Compound	Symmetry	System	Functional	Remark	Result	observed
SrCa$_2$Te$_3$	P$\bar{3}$m1	I$_{\mathrm{Te}}$ defect (next to 3 Ca and 3 Sr), on 1 of 12 sublattice sites	rev-vdW-DF2	doubtful: it includes the strain energy of another functional's geometry	substitutional energy 0.79 eV	-
Rh$_2$Ir$_3$Pt$_3$	C222	-	HSE06	-	longitudinal acoustic velocity (polycrystalline average) 5.207 km s⁻¹; transverse elastic wave velocity in the polycrystal 2.824 km s⁻¹; Debye temperature (elastic) 387.0 K	-
C15 HfCr$_2$	-	neutral V$_{\mathrm{Hf}}$ defect, 24 atoms per supercell	revTPSS	-	D(E) averaged from about 0.4 eV below to about 0.4 eV above E$_F$ 1.065 states/eV per atom	-
Ir$_3$RhAl$_6$	P3m1	neutral V$_{\mathrm{Al}}$ defect (site 3 of 6), 30-atom cell, μ$_i$ = μ$_i$(pure element)	vdW-DF2	-	energy of formation 2.47 eV	-
Au$_4$Li$_3$	Immm	-	r2SCAN+SOC	-	D(E) averaged from about 0.4 eV below to about 0.4 eV above E$_F$ 0.238 states/eV per atom	-
(1 1 0)-oriented In$_2$PSb surface	I$\bar{4}$2d	6.6 Å thick film	HISS	-	ionisation energy 5.40 eV	-
TiTaAl$_2$	P4/mmm	-	HSE06	-	D(E) averaged from about 0.4 eV below to about 0.4 eV above E$_F$ 0.445 states/eV per atom	-
Mg$_{14}$MnGa	P$\bar{6}$m2	neutral Mn$_{\mathrm{Mg}}$ defect (next to 2 Ga and 10 Mg), 48 atoms per supercell	PBEsol+DMFT	-	highest long-lived on-site d-electron moment in the paramagnetic (PM) phase 3.443 μB; max. instantaneous d moment 3.552 μB	-
Sn$_3$Si$_3$N$_8$	C2	neutral V$_{\mathrm{N}}$ defect (site 1 of 4), 28 atoms per supercell	mBEEF	-	M$_{tot}$ per cell 1 μB; largest atomic spin magnetic moment 0.148 μB	-
GdVO$_4$ (gadolinium vanadate)	I4$_1$/amd	Zr$_{\mathrm{V}}$ defect, doped with 16.7% zirconium	HSE06	-	theoretical largest spacing between adjacent energy levels near the Fermi level 4.106 eV; theoretical gap between the highest occupied and lowest unoccupied levels 0.000 eV; M$_{tot}$ per cell 41 μB; largest atomic spin magnetic moment 6.848 μB	-
Te (tellurium)	Pm$\bar{3}$m	-	HSE06	-	theoretical energy gap 0.00 eV	Te (hexagonal, P3121): band gap 0.34 eV
AlGa$_3$Se$_4$TeS	Pm	-	PET-OMat-S+D3(BJ) (machine-learned potential)	-	B$_0$ 28 GPa	-
(11$\bar{2}$0)-oriented VNiGa surface	P6$_3$/mmc	6.2 Å thick film	HSE06	-	workfunction 5.12 eV	-
(11$\bar{2}$0)-oriented PtNi$_3$ surface	R$\bar{3}$m	7.8 Å thick film	PBEsol	-	magnetic moment per atom 0.62 μB per atom	-
Ag$_6$InAl	P4/mmm	Pt$_{\mathrm{Ag}}$ defect (next to 8 Ag, 2 Al and 2 In), on 1 of 24 sublattice sites	r2SCAN	-	cell parameter along the c axis 8.134 angstrom; ⟨d$_{NN}$⟩ (dopant site, 12-fold coordination) 2.885 angstrom; relative change in volume per atom -0.399 %	-
HoAgTe$_2$	P$\bar{4}$2$_1$m	-	PBEsol	-	atomic volume 28.3 Å3/atom	-
(1 0 1)-oriented PdTl$_2$ surface	I4/mcm	8.7 Å thick film	SG4	-	D(E) averaged from about 0.2 eV below to about 0.2 eV above E$_F$ 0.541 states/eV per atom	-
Cs$_2$AgNbS$_4$	P$\bar{1}$	Pb$_{\mathrm{Ag}}$ defect, on 1 of 4 sublattice sites	LDA	doubtful: it includes the strain energy of another functional's geometry	substitutional energy 1.57 eV	-
InSn$_3$	-	thin film exposing the (0001) face, thickness ≈ 11 Å, Pb substituted for the outermost In	HSE06	doubtful: this k-mesh is coarse for a metal	workfunction 4.01 eV	-
CoPdNi$_4$	Cmmm	-	EAM (force field)	-	G$_{Hill}$ 66.52 GPa; Hill Young's modulus E$_H$ 176.4 GPa; isotropic Poisson ratio (VRH) 0.326; longitudinal acoustic velocity (polycrystalline average) 5.214 km s⁻¹; transverse elastic wave velocity in the polycrystal 2.648 km s⁻¹; Debye temperature (elastic) 389.5 K	-
(1 1 0)-oriented FePd$_2$Zn surface	P4/mmm	7.8 Å thick film	r2SCAN	doubtful: it includes the strain energy of another functional's geometry	surface energy σ 1.65 J/m^2	-
KNaCu2Te2	P-3m1	-	r2SCAN	-	lattice parameter a 4.415 angstrom; cell parameter along the c axis 9.295 angstrom; theoretical density 4.704 g/cm^3; mean nearest-neighbour distance 2.842 angstrom; shortest interatomic distance 2.550 angstrom	-
MnFeIrAl	R3m	Co$_{\mathrm{Fe}}$ defect, on 1 of 8 sublattice sites	r2SCAN	doubtful: it includes the strain energy of another functional's geometry	substitutional energy -0.56 eV	-
In$_8$Te$_3$Se$_3$S$_2$	-	atomically thin sheet	r2SCAN+D3(BJ)	doubtful: it includes the strain energy of another functional's geometry	ΔE$_f$ -0.54 eV/atom	-